Computed values

crystal; space group; system; theory; remark; free-to-bound emission linewidth at 0 K (hole capture in charge state -1) [eV]
β-Ga2O3; C2/m; vacancy-N pair (V_{O}–N_{O}), on the O site with 4 Ga neighbours at a mean 2.01 Å and the O site with 3 Ga neighbours at a mean 1.87 Å, net spin 1 μB at charge 0 and 0 μB at charge -1, in a metastable form at charge 0; DD-r²SCAN; "one charge is never the lowest (negative U); the host also self-traps holes; such values missed their lab check"; 0.52